First-principles data

barium cobalt germanide BaCo₂Ge₂ [I4/mmm]
functional: r²SCAN
largest atomic magnetic moment: 1.30 μ_B
magnetisation μ_0M: 0.00 T
magnitude of the spin polarization at the Fermi level: 0.0 %
energetic preference for ferromagnetism over the lowest-lying alternative ordering: -26 meV per magnetic atom